| Compound | Symmetry | Case | Functional | Result |
|---|---|---|---|---|
| rhombohedral magnesium palladium fluoride MgPdF6 | R-3, #148 | - | HSE06 | calculated least direct gap 4.22 eV; calculated band gap with spin-orbit coupling 4.22 eV |
| rhombohedral strontium technetium nitride Sr3TcN3 | R-3, #148 | - | r2SCAN | mean Bader charge (Sr) 1.36 e; mean Bader charge (Tc) 1.08 e; mean Bader charge (N) -1.62 e |
| monoclinic bismuth palladium chloride BiPdCl6 | C2/m, #12 | - | HSE06 | sizes of the largest moments within atomic spheres (Pd) 0.51 μB |
| trigonal Li14P2O3N6 | P-3, #147 | - | r2SCAN | electrons per atom (filled shells, P 3p) 1.3; band centre from the valence band top (filled shells, P 3p) -4.91 eV; electrons per atom (filled shells, O 2p) 5.3; band centre from the valence band top (filled shells, O 2p) -3.68 eV; electrons per atom (filled shells, N 2p) 4.7; band centre from the valence band top (filled shells, N 2p) -2.07 eV |
| monoclinic Ti7In3 intermetallic | C2/m, #12 | - | r2SCAN | elastic constant (C44) 81.7 GPa; elastic constant (C55) 30.7 GPa; elastic constant (C66) 74.7 GPa; elastic constant (C15) 23.9 GPa; elastic constant (C25) -7.9 GPa; elastic constant (C35) -18.7 GPa |
| monoclinic lanthanum gallium nitride La4Ga2N | C2/m, #12 | - | r2SCAN | hydrostatic bulk modulus 51.5 GPa |
| rhombohedral La2Cu2Zn15 intermetallic | R-3m, #166 | - | r2SCAN | formation energy -0.27 eV per atom |
| Ni2AgGa | P4/mmm | - | r2SCAN | interband ε2 (0.5 eV) 44; interband ε2 (0.75 eV) 83; interband ε2 (1 eV) 69; interband ε2 (1.25 eV) 42; interband ε2 (1.5 eV) 27; interband ε2 (2 eV) 16 |
| SrTcPH | P4/nmm | - | r2SCAN | electrons per atom (filled shells, Tc 4d) 6.3; band centre from the Fermi level (filled shells, Tc 4d) -2.48 eV; electrons per atom (filled shells, P 3p) 3.8; band centre from the Fermi level (filled shells, P 3p) -3.84 eV; electrons per atom (filled shells, H 1s) 1.6; band centre from the Fermi level (filled shells, H 1s) -2.96 eV |
| rhombohedral gadolinium thorium arsenide GdThAs2 | R-3m, #166 | - | r2SCAN+rVV10 | electrons per atom (filled shells, Gd 5d) 2.1; electrons per atom (filled shells, Gd 4f) 7.1; band centre from the Fermi level (filled shells, Gd 4f) -5.70 eV; electrons per atom (filled shells, Th 6d) 2.6; electrons per atom (filled shells, Th 5f) 0.5; band centre from the Fermi level (filled shells, Th 5f) -2.16 eV |
| monoclinic CdLi4Ge2S7 | Cc, #9 | - | r2SCAN | electrons per atom (filled shells, Cd 4d) 10; band centre from the valence band top (filled shells, Cd 4d) -7.30 eV; electrons per atom (filled shells, Ge 4s) 1.2; band centre from the valence band top (filled shells, Ge 4s) -9.52 eV; electrons per atom (filled shells, Ge 4p) 2.2; electrons per atom (filled shells, S 3p) 4.9 |
| tetragonal barium magnesium tin antimonide Ba2Mg4Sn3Sb | P-4m2, #115 | Mössbauer signal from 121Sb nuclei | r2SCAN | isomer shift against InSb (Sb) -0.89 mm/s; quadrupole coupling (Sb) 9.95 mm/s; field gradient Vzz (Sb) -22.7 ×10²¹ V/m²; field gradient's asymmetry (Sb) 0.00 |